tetragonal ordered Mg₀.₅Cd₀.₅O (space group P4/mmm), (110) face, 4.6 Å thin film
functional: PW91
electron affinity: 3.87 eV

2H-SnS2 (space group P-3m1), sheet, 1 layer
functional: PBEsol+D3(BJ)
electron affinity: 5.16 eV
experiment: SnS2 (P-3m1): electron affinity 4.2 eV

monoclinic In₂Al₂S₅O (space group C2), (100) face, 9.1 Å thin film
functional: DFT (PBE)
electron affinity: 4.68 eV

monoclinic InTe (space group C2/m), (110) face, 12.4 Å thin film
functional: WC
electron affinity: 4.79 eV

tetragonal LaCuOS (space group P4/nmm), (100) face, 4.0 Å thin film
functional: PBE+D3(BJ)
electron affinity: 2.86 eV

monoclinic ordered W₀.₅Mo₀.₅S₂ (space group Cm), 2D sheet, 2-layer stack
functional: r2SCAN+D3(BJ)
remark: doubtful
electron affinity: 4.17 eV

monoclinic Al₂GeSiO₇ (space group Cm), (010) face, 7.9 Å thin film
functional: DFT (PBE)
electron affinity: 4.51 eV

Sn2PtS4Se2 (space group C2/m), sheet, 2 layers
functional: optB88-vdW
electron affinity: 5.24 eV

orthorhombic Ge₂N₂O (space group Imm2), (110) face, 5.9 Å thin film
functional: DFT (PBE)
electron affinity: 5.01 eV

orthorhombic HfSnO₄ (space group Cmmm), (010) face, 6.9 Å thin film
functional: DFT (PBE)
electron affinity: 4.94 eV

monoclinic SnHgSe₂ (space group Cm), 2D sheet, 3-layer stack
functional: HSE06@PBE
electron affinity: 4.61 eV

Te2GeO6 (space group P21/c), (010) surface, 13.7 Å film
functional: DFT (PBEsol)
electron affinity: 4.29 eV

TaNO (space group C2/m), (001) surface, 6.4 Å film
functional: DFT (PBE)
electron affinity: 4.09 eV

rhombohedral ordered Hg₀.₅Zn₀.₅Te (space group R3m), (112̄0) face, 4.4 Å thin film
functional: hybrid DFT (HSE06)
electron affinity: 3.18 eV

BiSbSeTe₂, 2D sheet
functional: DFT (PBEsol)
remark: doubtful
electron affinity: 4.50 eV

trigonal PbAs₂O₆ (space group P3̄1m), (112̄0) face, 5.0 Å thin film
functional: DFT (PBE)
electron affinity: 3.55 eV

trigonal ordered Si₀.₅Ge₀.₂₅Sn₀.₂₅ (space group P3m1), (112̄0) face, 8.2 Å thick hydrogen-passivated film
functional: HSEsol
electron affinity: 3.19 eV

InSb, (110) face, 9.4 Å thin film
functional: DFT (PBE)
electron affinity: 3.86 eV
experiment: electron affinity 4.59 eV (single crystal, (110) face, photoelectric threshold minus gap)

trigonal ZrPCl (space group P3m1), 2D sheet, 2-layer stack
functional: PBE+D3(BJ)
remark: doubtful
electron affinity: 3.75 eV

rhombohedral GaTaC₂ (space group R3m), (112̄0) face, 3.4 Å thin film
functional: DFT (PBE)
electron affinity: 3.39 eV

Si4H, sheet, with F for the outermost H
functional: SCAN
electron affinity: 5.76 eV

tetragonal Ga₃PSb₂ (space group I4̄m2), (100) face, 6.3 Å thin film
functional: r2SCAN+D3(BJ)
electron affinity: 4.67 eV

alpha-cristobalite-like CO₂, (100) face, 8.1 Å thin film
functional: DFT (r2SCAN)
electron affinity: 3.37 eV

orthorhombic Ga₃As₂Sb (space group Imm2), (010) face, 12.5 Å thin film
functional: DFT (PBE)
electron affinity: 4.02 eV